{"compound": "Cl7Fe2Na", "space_group": "No. 15", "method": "r2SCAN+U+rVV10", "maximum local magnetic moment [Bohr magnetons]": 3.99, "magnetisation μ_0M [T]": 0.00, "energy of the lowest non-ferromagnetic order relative to the ferromagnetic state [meV per magnetic atom]": -97}
{"compound": "Ba3Gd2Lu2O9", "space_group": "No. 146", "method": "DFT-PBE", "maximum local magnetic moment [Bohr magnetons]": 6.77, "magnetisation μ_0M [T]": 0.00, "energy of the lowest non-ferromagnetic order relative to the ferromagnetic state [meV per magnetic atom]": -2}
{"compound": "Ir2MnSn", "space_group": "I4/mmm", "method": "DFT (r2SCAN)", "maximum local magnetic moment [Bohr magnetons]": 3.92, "magnetisation μ_0M [T]": 0.00, "absolute value of the spin polarization at E_F [%]": 0.0, "energy of the lowest non-ferromagnetic order relative to the ferromagnetic state [meV per magnetic atom]": -56}
{"compound": "BaDy2NiO5", "space_group": "No. 62", "method": "r2SCAN+U", "remark": "4f moments left out", "maximum local magnetic moment [Bohr magnetons]": 1.61, "magnetisation μ_0M [T]": 0.00, "energy of the lowest non-ferromagnetic order relative to the ferromagnetic state [meV per magnetic atom]": -2}